Calculated properties

According to TASK, nitrogen on the oxygen site with added hydrogen near the interface of a-HfO2 on a-In3GaZn2O8 (0.5 Å from interface 1 on the amorphous In3GaZn2O8 side) (remark: one site in one model; shallow levels aren't counted; the passivant doesn't stay bonded at the defect; includes a wider rearrangement of the stack; a more oxidized form may be more stable) has a most stable defect charge state with the Fermi energy at the amorphous In3GaZn2O8 valence-band edge of 6 e and a q(EF = E_CBM), a-In3GaZn2O8 of 0.00 e.